Calculated properties

- SrRh2B2N in #139: LAK (remark: doubtful: it includes the strain energy of another functional's geometry) formation energy -0.82 eV per atom
- ScIrNiIn in F-43m: DFT-HSE06 formation energy -0.65 eV per atom
- Ca6Se3S2 in C2/m: DFT-PBEsol formation energy -1.88 eV per atom
- Li2CaThTe4 in #10: r²SCAN+SOC formation energy -1.45 eV per atom